Computed values

Calculations on cyclo[C(CH2CH3)(O)CCCCH]* → CH3CH2C(C)(O)CHCC* on Ru(10-15) with harmonic transition-state theory on r2SCAN+rVV10//rev-vdW-DF2 (remark: the same calculation in rev-vdW-DF2 missed its lab check on barriers; the barrier may be too low, as DFT didn't follow the whole path) yield a log₁₀ of the forward rate constant kf (s⁻¹) at 200 °C of 10.4, a log₁₀ of the forward rate constant kf (s⁻¹) at 300 °C of 10.9, a log₁₀ of the forward rate constant kf (s⁻¹) at 400 °C of 11.3 and a log10 of the reverse rate coefficient in s⁻¹ at 300 °C of 1.2.
With harmonic transition-state theory on rev-vdW-DF2, we obtain for the bond scission of adsorbed SiH2Br2 that gives SiHBr2* and H* on molybdenum (111) (remark: this method missed its lab check on barriers; it probably has a faster way to split; the saddle is mainly another motion than the bond's breaking; further bonds break past the saddle) a log₁₀ of the forward rate constant kf (s⁻¹) at 200 °C of 12.6, a log₁₀ of the forward rate constant kf (s⁻¹) at 300 °C of 12.7, a log₁₀ of the forward rate constant kf (s⁻¹) at 400 °C of 12.7, a base-10 logarithm of the per-site reverse rate constant in s⁻¹ at 300 °C and unit coverages of -7.3 and a log10 of the reactive sticking probability at 300 °C of 0.0.